First-principles data

SiH3(NMe2) adsorbed on bare Ge(100), with buckled dimers (p(2×2)), molecular adsorption, coverage 0.78 nm⁻² / RPA+rSE@PBEsol//r²SCAN+rVV10 (remark: not checked against measurements) / adsorption energy (negative if bound): -1.44 eV
CoCp2 adsorbed on bare W(110), molecular adsorption, coverage 0.88 nm⁻² / rev-vdW-DF2 (remark: the same calculation in r2SCAN+rVV10 missed its lab check; partly dissociated, with a bond stretched by over 18%) / adsorption energy (negative if bound): -3.67 eV